Formula & Space group & Functional & Calculated E$_{g}$ (with SOC) [eV] \\
\hline
Y$_{4}$BaTe$_{6}$ & Cmcm & hybrid DFT (HSE06) & 0.00 \\
Cu$_{5}$Pt$_{6}$P & C2/m & DFT (r2SCAN) & 0.00 \\
Na3Mn2NpS6 & C2/m & DFT (r2SCAN) & 0.00 \\
KHPo & Pm & hybrid DFT (HSE06) & 0.00 \\
Zn$_{3}$Co$_{2}$Hf$_{3}$ & P$\bar{6}$2m & DFT (r2SCAN) & 0.00 \\
Sn$_{2}$CdMgLi$_{4}$ & P$\bar{4}$m2 & DFT (r2SCAN) & 0.00 \\
AuGe$_{3}$Te$_{4}$ & Amm2 & r2SCAN+rVV10 & 0.00 \\
SnZrSc & P4/nmm & DFT (r2SCAN) & 0.00 \\
ZnCoHf & P$\bar{6}$2m & DFT (r2SCAN) & 0.00 \\
PtNi$_{3}$ & C2/m & DFT (r2SCAN) & 0.00 \\
Bi2In3O8 & C2/m & DFT (r2SCAN) & 0.00 \\
Mg7IrPt2 & P3m1 & DFT (r2SCAN) & 0.00 \\